DFT results

compound, case, method, remark, reaction free energy at 25 °C [kJ mol⁻¹]
HCl + SiH(OSiH3)3 → H2 + SiCl(OSiH3)3 (in water), "undissociated molecules at 1 mol/L in pure water, no explicit solvent", ωB97M-V/C-PCM//B3LYP-D4, checked against only a few measurements, -78.4
H2O2 + Hf(OH)3(OHf(OH)3) → Hf(OH)3(OOH) + Hf(OH)4 (in water), "undissociated molecules at 1 mol/L in pure water, no explicit solvent", LC-ωPBE-D3(BJ)/SMD//B3LYP-D4, checked against only a few measurements, 6.7